HSE06+BSE run on CaAl2S4 (space group I422) finished: n(589 nm) with excitonic effects = 2.422
DFT-PBEsol run on Na2TaBiO6 (space group R3), at 4 GPa (remark: without LO-TO splitting) finished: highest-frequency Γ mode without LO–TO splitting = 829 1/cm
BEEF-vdW run on AuNi2In (space group I-4m2) (remark: without LO-TO splitting) finished: highest-frequency Γ mode without LO–TO splitting = 185 1/cm
DFT (LDA) run on Ca2SbH (space group P4/nmm) (remark: doubtful: the gap is so narrow that the bands may be inverted) finished: electron band mass = 0.48 m_0